DFT results

We ran rev-vdW-DF2 on the reaction HfH(cyclo[CCHCHCHCH])* → Hf(cyclo[CCHCHCHCH])* + H* on Hf/N-terminated HfN(100) (remark: this method puts whole depositions too far uphill) and found that its reaction energy E_rxn, non-interacting separate adsorbates is 0.98 eV. We ran r2SCAN meta-GGA on W on Ge's site in rutile GeO2 (space group P42/mnm) (charge +1, 1 unpaired electron) and found that its minimum principal value of the onsite force-constant tensor Φii of the tungsten atom is 32.4 eV/Å², its W self-force constant in the principal direction of intermediate stiffness is 35.0 eV/Å² and its W self-force constant along the stiffest principal axis is 54.3 eV/Å². We ran transition-state theory with Eckart tunneling on PW6B95-D3(BJ)//ωB97X-D3(BJ) on the gas-phase oxidative addition Ru(C2H5)Cp(CO) + HF → RuH(C2H5)CpF(CO) (remark: the same calculation in ωB97M-V missed its lab check on rates; part of the path wasn't followed, so the barrier may be higher; may be far slower at low pressure) and found that its log₁₀ of the rate coefficient in cm³ molecule⁻¹ s⁻¹ at 100 °C in the high-pressure limit is -25.6, its log₁₀ of the rate coefficient in cm³ molecule⁻¹ s⁻¹ at 200 °C in the high-pressure limit is -22.9, its log₁₀ of the rate coefficient in cm³ molecule⁻¹ s⁻¹ at 300 °C in the high-pressure limit is -21.1 and its log₁₀ of the rate coefficient in cm³ molecule⁻¹ s⁻¹ at 400 °C in the high-pressure limit is -19.9. We ran HSE06 ΔSCF on r²SCAN+rVV10 geometries on a surface O atom (bonded to Si, and to Si of the adsorbate; 0.3 Å below the adsorbate-free surface's top heavy atom) beside the adsorbed product of the step O-SiHMe(OEt)* + O3 → O-SiH(OEt)(OOOMe)* (earlier: SiHMe(OEt)2 binds at O-H and loses OEt as EtOH) on (101) surface of α-cristobalite SiO2 with a single-silanol density of 4.9 nm⁻² (coverage 0.61 per nm²) (remark: its lab check passed, but had no case like this; the product may have lower forms) and found that its O 1s BE (vs. E_vac of the adsorbate-free surface, one-point calibration to experiment) is 537.98 eV and its ΔBE(O 1s) vs. the substrate peak is 0.03 eV. We ran HISS on V_O defect in the interface region of GeO2 on Ge(001) (0.6 Å into the amorphous GeO2 from interface 1, total charge 0, reaction: among the atoms of Ge-Ge + NH3, a step that breaks N-H and forms Ge-H) (remark: one path at one site in one model; an end point may not be fully relaxed; not checked against measurements) and found that its ΔEFS vs. neutral site + NH3(g) is -0.44 eV. When one Mn atom adsorbed on the Ta(110) slab with an applied equibiaxial tensile strain of 1.5% is calculated with transition-state theory on r²SCAN+rVV10 (remark: not checked against measurements), the Γ_hop per path in the easiest direction at 25 °C is 6.7e+06 s⁻¹, the Γ_hop per path in the easiest direction at 100 °C is 8.9e+07 s⁻¹, the Γ_hop per path in the easiest direction at 250 °C is 1.7e+09 s⁻¹ and the Γ_hop per path in the easiest direction at 400 °C is 8.8e+09 s⁻¹. We ran harmonic transition-state theory on RPBE//rev-vdW-DF2 on the reaction SiIN(C(CH3)(NCH3))(CH3)* → Me-amd* + SiI* on Sc/Si-terminated ScSi(010) (axes c < a < b) (Me-amd: N,N'-dimethylacetamidinate) (remark: the path may rise further; the barrier may be far too high, as the path may not begin at the reactant's lowest pose; only an estimate, as no saddle converged; further bonds break past the saddle) and found that its log10 k_fwd (s⁻¹) at 200 °C is -0.9, its log10 k_fwd (s⁻¹) at 300 °C is 1.4, its log10 k_fwd (s⁻¹) at 400 °C is 3.1 and its log10 of the reverse rate coefficient in s⁻¹ per surface site at 300 °C, for unit coverages of the reacting species is -15.3. We ran r2SCAN meta-GGA on a Re atom occupying an Al lattice site in trigonal Al3Ni2 (space group P-3m1) (the lowest of the inequivalent sites) (remark: not checked against measurements) and found that its Re impurity formation energy, referenced to bulk Re and bulk Al is 2.61 eV. We ran r²SCAN+rVV10 on Ba-alloyed rock-salt SrO containing 2 Ba in place of Sr per 16 formula units (one quasi-random cell, stress-free, space group Fmmm) (remark: not checked against measurements) and found that its mean Ba–X distance (X = bonded atom) is 2.674 Å, its shortest bond distance involving barium is 2.659 Å, its effective coordination number (ECoN) of Ba is 6, its largest deviation of Ba from its ideal lattice site is 0.01 Å, its mean Sr–X distance (X = bonded atom) is 2.584 Å and its shortest bond distance involving strontium is 2.511 Å. When Hg on Ga's site in wurtzite GaN (space group P63mc) (charge +1, spin 1, about Cs symmetry, nucleus: Hg with 4 N at 2.12 to 2.29 Å, part of the defect, 2.28 Å from the atom with the most spin) is calculated with PBEsol on HSE06 geometries, the Voronoi spin population of the atom is 0.136 electrons. When polar orthorhombic (Pca21) Hf0.5Zr0.5O2 ((101) film at +2% biaxial strain, one quasi-random Hf16Zr16O64 cell, lowest unconstrained path found for polarization reversal in 32 formula units) is calculated with DFT (PBEsol) (remark: not checked against measurements; its saddle is one of uniform reversal), the polarization reversal barrier is 39.3 meV per formula unit. We ran r2SCAN meta-GGA on an O vacancy with added H near the interface of SiO2 on relaxed Si0.25Ge0.75(001) (0.0 Å into the amorphous SiO2 from interface 1) (remark: one site in one model; this method missed its lab check) and found that its silicon-hydrogen bond length, charge state -1 is 1.516 Å, its harmonic Si-H stretch frequency at charge -1 is 1991 cm-1, its anharmonic Si-H stretch wavenumber, charge state -1 is 1916 cm-1, its harmonic ν(Si-D) at q = -1 is 1433 cm-1 and its anharmonic Si-D LVM wavenumber, q = -1 is 1394 cm-1. When the gas-phase ligand exchange PtF6 + SiH(CH3)3 → PtHF5 + SiF(CH3)3 is calculated with r²SCAN-D4//ωB97X-D3(BJ) (remark: not checked against measurements; a species has a lower, rearranged form; strong spin-orbit coupling is left out), the enthalpy change from reactants to products at 298 K is -229.3 kJ mol⁻¹. When a Co atom occupying a Ga lattice site in β-Ga2O3 (on the Ga site with 6 O neighbours at a mean 2.00 Å, net spin 1 μB at charge +1 and 0 μB at charge 0) is calculated with DD-r²SCAN (remark: the spin is unsure; a lower electronic state was found; such values missed their lab check), the photon energy of vertical emission on electron capture at charge +1, if radiative is 3.41 eV and the E_abs for electron photoemission to the conduction band from q = 0 (vertical) is 4.83 eV. When Mo(acac)3(ads) → Mo(acac)2(ads) + acac(ads) on C2H5-precovered Mo(110) (3.4 C2H5/nm²) (1.75 nm² cell, acac: acetylacetonate) is calculated with optB88-vdW//rev-vdW-DF2 (remark: the same calculation in rev-vdW-DF2 missed its lab check on clean surfaces' barriers), the energy barrier for the surface reaction from the adsorbed initial state is 0.12 eV and the transition-state level on the energy profile, with the gas-phase reactant as zero is -3.82 eV. We ran rev-vdW-DF2//r²SCAN+rVV10 on WCl5 adsorbed on germanium (100)-(2×1) terminated with one Cl per dimer atom (coverage 0.78 per nm², intact) (remark: not checked against measurements) and found that its E_slab+ads − E_slab − E_ads,free is -0.37 eV.